DFT results

rVV10 gives a neutral S vacancy (site 3 of 8) in WMo2SnS8 (space group P3m1) (36-atom cell) (remark: doubtful: the cells may differ in a second way, such as a distortion that only some of them made, so their differences needn't come from the stated change) a mean radial shift ⟨Δr⟩ of the defect's first neighbours (negative if inward) of -0.132 angstrom and a greatest distance moved by any host atom of 1.877 angstrom.

r2SCAN+D3(BJ) predicts that the neutral point defect Vac_Se (site 1 of 3) in ordered MoSSe₀.₇₅Te₀.₂₅ (space group Cm, monoclinic) (calculated in a cell of 24 atoms) has a mean radial shift ⟨Δr⟩ of the defect's first neighbours (negative if inward) of -0.033 angstrom and a greatest distance moved by any host atom of 0.074 angstrom.